First-principles data

Compound & Symmetry & Case & Functional & Remark & Result & lab value \\
\hline
Al$_{5}$Ni$_{2}$Nb & I4/mmm & (100) surface plane, slab thickness = 5.9 Å & EV93 & - & average DOS within approximately ±0.2 eV of the Fermi level 0.447 states/eV per atom & - \\
Hg$_{2}$CuBS$_{4}$ & I-4 & (100) surface plane, slab thickness = 5.4 Å & PBEsol & - & valence band maximum below the vacuum level 5.50 eV & - \\
La$_{3}$B$_{2}$N$_{4}$ & Immm & point defect F$_{\mathrm{N}}$, substitution level 1/16 & SevenNet-0 (machine-learned potential) & - & substitution energy E$_{sub}$ -2.20 eV & - \\
Zn2SiO4 & I-42d & As substituting for Zn, 1 in 8 & DD-RSH-CAM & doubtful & computed largest gap near E$_{F}$ 3.850 eV & undoped Zn2SiO4 (willemite, R-3): band gap = 5.4 eV \\
CrK$_{3}$H$_{6}$ & Fm-3m & (110) surface plane, slab thickness = 5.9 Å & PBEsol & - & valence band maximum below the vacuum level 3.17 eV & - \\
ordered BeHg$_{0.5}$Zn$_{0.5}$S$_{2}$ & Cm & - & PBEsol & - & ΔH$_{f}$ -0.71 eV atom⁻¹ & - \\
1T-HfS$_{2}$ & P-3m1 & point defect Er$_{\mathrm{Hf}}$, substitution level 1/9 & HSE06+D3(BJ) & doubtful & computed largest gap near E$_{F}$ 1.610 eV; total spin magnetic moment of the cell 2.25 Bohr magnetons; largest atomic spin magnetic moment 2.966 Bohr magnetons & undoped HfS2 (P-3m1): band gap = 1.96 eV \\
Cr3WMo2C6 & P3m1 & - & optB86b-vdW & - & average DOS within approximately ±0.4 eV of the Fermi level 0.310 states/eV per atom & - \\
MoWSi$_{3}$C$_{5}$ & R3m & point defect P$_{\mathrm{C}}$ (next to 1 Mo and 3 Si), substitution level 1/20 & PBEsol & doubtful: the average over energy may be far from the value at the Fermi level itself, and can even change the other way & average DOS within approximately ±0.4 eV of the Fermi level 0.371 states/eV per atom & - \\
Hg$_{4}$Mg$_{2}$S$_{2}$TeSe$_{3}$ & Cm & - & MACE-MPA-0 (machine-learned potential) & - & arithmetic mean of the Voigt and Reuss shear moduli 12.82 GPa; Young's modulus (Voigt–Reuss–Hill average) 34.66 GPa; maximum zone-centre phonon frequency ω$_{max}$ of the modelled cell 262.0 cm^-1; mixing energy relative to MgHg$_{2}$STe$_{2}$ and MgHg$_{2}$SSe$_{2}$ in the P3m1 structure -2.100 meV per atom; Poisson's ratio (Hill) 0.351; polycrystalline longitudinal elastic wave velocity v$_{l}$ 3.045 km/s & - \\
YLaPS & R3m & (11-20) surface plane, slab thickness = 6.1 Å & HSE06 & - & computed bandgap 0.00 eV & - \\
Zn$_{2}$AuLa$_{8}$ & P-1 & neutral point defect V$_{\mathrm{Zn}}$, calculated in a cell of 33 atoms & HSE06 & - & average DOS within approximately ±0.4 eV of the Fermi level 0.946 states/eV per atom & - \\
PtAl$_{2}$In$_{6}$O$_{8}$ & Fm-3m & - & HSE06 & - & arithmetic mean of the Voigt and Reuss shear moduli 64.52 GPa; Young's modulus (Voigt–Reuss–Hill average) 169.0 GPa; second-order elastic constant C$_{11}$ 271.3 GPa; second-order elastic constant C$_{12}$ 86.62 GPa; second-order elastic constant C$_{44}$ 50.57 GPa; Poisson's ratio (Hill) 0.310 & - \\
ordered Mg$_{0.2}$Zn$_{0.8}$S$_{0.8}$Se$_{0.2}$ & Imm2 & - & r2SCAN+SOC & - & computed smallest direct gap 2.435 eV & - \\
GaCu$_{2}$RuSc$_{4}$ & R-3m & point defect Ge$_{\mathrm{Ga}}$, substitution level 1/4 & PBEsol & - & substitution energy E$_{sub}$ -0.45 eV & - \\
YbB$_{12}$ & Fm-3m & (001) surface plane, slab thickness = 7.5 Å & r2SCAN+SOC & - & vacuum work function 5.14 eV & YbB12 (phase not stated): work function = 4.2 eV (compact sample, effective value at 1900 K, thermionic emission) \\
ordered Cd$_{0.6}$Hg$_{0.2}$Zn$_{0.2}$S & R3m & - & PBEsol & - & frequency of the lowest Γ-point optical mode (negative values denote imaginary frequencies) 22.88 cm^-1 & - \\
Mg$_{3}$CaSr$_{2}$ & P4/mmm & - & PBEsol & - & ΔH$_{f}$ -0.07 eV atom⁻¹ & - \\
VNi2Ga & Fm-3m & - & r2SCAN & - & average DOS within approximately ±0.4 eV of the Fermi level 0.869 states/eV per atom & - \\
Cu2PtC6N8H6 & P-3m1 & neutral H vacancy, 69-atom cell & HSE06+D3(BJ) & doubtful & computed largest gap near E$_{F}$ 2.610 eV & - \\
MoCuO$_{4}$-III & - & (001) surface plane, slab thickness = 11.6 Å & HSE06 & not the ground state & mean NN distance 1.827 Å; extent of the slab's atomic coordinates along the surface normal 10.04 Å; min. internuclear distance 1.734 Å & - \\
Al$_{4}$InBP$_{6}$ & Cm & - & r2SCAN & - & ΔH$_{f}$ -0.47 eV atom⁻¹ & - \\
Zr$_{3}$C$_{2}$N & - & slab model of the (10-10) surface, roughly 8 Å in thickness, corresponding to a {211} face of the cubic parent & LDA & - & vacuum work function 4.21 eV & - \\
orthorhombic SiSe$_{2}$ & - & vanadium incorporated on the Si sublattice, substitution level 1/12 & r2SCAN+D3(BJ) & - & substitution energy E$_{sub}$ -0.29 eV & - \\
Bi$_{3}$SbSTe$_{5}$ & Cm & neutral point defect V$_{\mathrm{Bi}}$ (site 2 of 3), calculated in a cell of 30 atoms & PBEsol+D3(BJ) & doubtful: the moment doesn't fit the electron count, so bands are partly filled on this k-mesh & total spin magnetic moment of the cell 0.859 Bohr magnetons; largest atomic spin magnetic moment 0.139 Bohr magnetons & - \\
ordered InAs$_{0.875}$Sb$_{0.125}$ & R3 & neutral point defect As$_{\mathrm{In}}$ (site 1 of 4), vs. pure elements, 32 atoms/cell & MS0 & doubtful: it includes the strain energy of another functional's geometry & defect formation enthalpy ΔH$_{f}$ 0.98 eV & - \\
GaZn$_{3}$Sr & I4mm & - & r2SCAN+SOC & - & average DOS within approximately ±0.4 eV of the Fermi level 0.411 states/eV per atom & - \\
Sc$_{5}$S$_{2}$ & C2/c & - & SevenNet-0 (machine-learned potential) & without LO-TO splitting & highest-frequency Γ mode without LO–TO splitting 300 cm^-1 & - \\
Ni$_{6}$SiS$_{2}$ & I4mm & neutral point defect Ni$_{\mathrm{Si}}$, calculated in a cell of 36 atoms & r2SCAN & - & average outward breathing displacement of the defect's nearest neighbours 0.023 Å; greatest distance moved by any host atom 0.131 Å & - \\
SnInNi$_{2}$ & Pmm2 & - & MS1 & - & average DOS within approximately ±0.4 eV of the Fermi level 0.487 states/eV per atom & - \\
Bi$_{5}$SbS$_{4}$Te$_{5}$ & Cm & - & HSE06+D3(BJ) & - & computed bandgap 1.14 eV & - \\
PtCo$_{4}$Fe & P6/mmm & (10-10) surface plane, slab thickness = 3.5 Å & PBEsol+SOC & - & vacuum work function 4.37 eV & - \\